triclinic Hf11N12(2-30) surface [P-1]; r2SCAN (remark: on (2−30), O next to Hf, H to N); adsorption energy ΔE_ads of H2O dissociated into neighboring fragments, calculated with r2SCAN: -1.63 eV
L10 MnGa [P4/mmm], (101) surface; RPBE; DFT (RPBE) adsorption energy for N*: 0.14 eV
hexagonal Mn3Ga(10-10) surface; RPBE; DFT (RPBE) adsorption energy for H*: -0.37 eV; RPBE adsorption energy of OH: -0.28 eV; RPBE-calculated ΔE_ads(H) − ΔE_ads(OH): -0.09 eV
orthorhombic CsSrI3(130) surface [Cmcm]; r2SCAN; surface energy per unit area: 0.1 J/m2
cubic perovskite PbTiO3; vdW-DF-cx; mass density: 8.31 g/cm^3; formation energy with respect to competing phases: 12 meV per atom [lab value: PbTiO3 (P4mm): density 7.9 g/cm³ (single crystal)]
triclinic Pd13Al2 [P-1]; PBEsol; net magnetization: 0.0 Bohr magnetons per atom
rhombohedral Ba3Ta2O8(01-12) surface [R-3m]; r2SCAN; surface energy per unit area: 0.6 J/m2
Ta5Al3C [P63/mcm], interstitial He; r2SCAN; single-atom helium binding energy in the host: -4.41 eV; volume change on inserting one He atom: 6.5 Å³; He-induced change in net cell magnetic moment (one atom added): 0.00 Bohr magnetons